r²SCAN+rVV10 run on orthorhombic Sc5Sb4Se in Immm finished: principal EFG component Vzz at Sb = 0.61 10²¹ V/m², ηQ(Sb) = 0.48, max ν_NQR(¹²¹Sb) = 2.30 MHz
r²SCAN+rVV10 run on hexagonal Sc4SbS3 in P6_3/mmc finished: principal EFG component Vzz at Sb = -4.00 10²¹ V/m², ηQ(Sb) = 0.00, max ν_NQR(¹²¹Sb) = 15.7 MHz